Calculated properties

r2SCAN predicts that a hydrogen interstitial in cubic CoSi (space group P213, cubic) (ground-state configuration, H adjacent to 3 Co and 3 Si) has a partial charge on hydrogen from Bader analysis of -0.27 e and a V_Bader(H) of 2.7 Å^3.
r2SCAN predicts that the V_O+H defect, one H occupying the O vacancy, in amorphous In2O3 (cells of 150 atoms) (defect charge 0, H bridging two In at 2.00 and 2.02 Å, H to nearest O 2.60 Å) (remark: a learned potential made the glass) has a net atomic charge of H from Bader analysis of -0.46 e.
r2SCAN predicts that a substitutional H on an O site in amorphous indium titanium oxide (In/Ti = 5/1) (defect charge 0, H bridging two In at 1.87 and 2.10 Å, H to nearest O 2.58 Å) (remark: a learned potential made the glass) has a net atomic charge of H from Bader analysis of -0.45 e.
r2SCAN gives an extra H atom in amorphous Ru37Ta37N26 (in one cell, at the highest saddle of the easiest endless path, with nearby atoms Ru 1.68, Ru 1.71, Ta 1.92 Å away) (remark: a learned potential made the glass) an AIM charge of H of -0.33 e, an approx. partial volume V_H of 3.8 Å^3 and a largest displacement of any host atom (here Ta) of 0.15 Å.